{"compound": "amorphous HfO2 surface with an OH density of 6.7 nm⁻²", "system": "reaction HfCl4 → HfCl3* + Cl* at a full inhibitor layer of butyltrihydroxysilane (bound by Si(nBu)(OH)3 + OH* → SiC4H11O3* + H2O; 4.2 per nm²), 10 Pa gas pressure, 1.19 nm² cell", "method": "transition-state theory on ωB97M-V//r2SCAN+rVV10", "remark": "not checked against measurements; a lower path may exist; from a constrained structure, not a true saddle; one patch of a glass that a learned potential made; the reference layer relaxed to a lower form; the top is only an upper limit; the top may be a constrained point on the way into the layer; with estimated vibrations", "lg(k/s⁻¹) for the reaction starting from the adsorbed state, 250 °C": 4.3}